Computed values

Formula & Case & Method & Remark & Result \\
\hline
α-cristobalite SiO2(101) with 4.9 single silanols per nm² & band of the Si-O stretch of OH bonded to Si (2 modes per cell) at the reacting site after the step Ge-O-H* + Hf(NMe2)4 → Ge-O-Hf(NMe2)3* + HNMe2 (earlier: GeCl4 binds at O-H and loses Cl as HCl, then H2O replaces the grafted group's Cl with OH, releasing HCl (three times)), 1.6 nm² cell & r2SCAN+rVV10 & such values missed their lab check in r2SCAN+rVV10; the product may have lower forms & harmonic vibrational frequency of the band's lowest mode 938 cm⁻¹; harmonic wave number of the uppermost mode in the band 955 cm⁻¹; harmonic vibrational frequency for an electric field normal to the surface 954 cm⁻¹; harmonic frequency for in-plane polarization 941 cm⁻¹ \\
clean Ru(0001) & band of the scissor of CH2 bonded to C and three Ru (2 modes per cell) at the reacting site after the step ZnEt* → Zn* + Et* (earlier: ZnEt2 dissociates at its bond to Et), cell covering 1.0 square nanometres & r2SCAN+rVV10 & such values missed their lab check in r2SCAN+rVV10; the product may have lower forms & harmonic vibrational frequency of the band's lowest mode 1193 cm⁻¹; harmonic wave number of the uppermost mode in the band 1198 cm⁻¹ \\
(0001) face of beta-Si₃N₄ carrying 6.0 NH₂ sites and 6.0 NH sites per nm² & band of the rock of CH3 bonded to O (4 modes per cell) at the reacting site after the step N-H* + Si(nPr)(OMe)3 → N-Si(nPr)(OMe)2* + MeOH, cell covering 1.5 square nanometres & r2SCAN+rVV10 & such values missed their lab check in r2SCAN+rVV10; the product may have lower forms & harmonic vibrational frequency of the band's lowest mode 1175 cm⁻¹; harmonic wave number of the uppermost mode in the band 1202 cm⁻¹ \\